Computed values

Formula & Symmetry & Functional & Result \\
\hline
tetragonal CaAg$_2$SnS$_4$ & I$\bar{4}$2m & DFT-HSE06 & calculated band gap E$_g$ 2.17 eV \\
rhombohedral Ti$_5$V$_2$ & R$\bar{3}$m & OFR2 & DOS within ~0.2 eV of E$_F$ 1.385 states/eV per atom \\